DFT results

| Crystal | System | Theory | Remark | O 1s binding energy (referenced to the vacuum level of the adsorbate-free surface, calibrated to one measured line) [eV] | O 1s binding energy shift relative to the substrate peak [eV] |
|---|---|---|---|---|---|
| α-cristobalite SiO2(101) with 4.9 Q³ silanols/nm² | surface O atom (bonded to Si, and to Sn of the adsorbate; 0.4 Å below the adsorbate-free surface's top heavy atom) beside the adsorbed product of the step O-H* + Sn(tBu)(NMe2)3 → O-Sn(tBu)(NMe2)2* + HNMe2, surface coverage 0.61 nm⁻² | PBEsol ΔSCF on r2SCAN+rVV10 geometries | its lab check passed, but had no case like this; the product may have lower forms | 536.80 | -1.14 |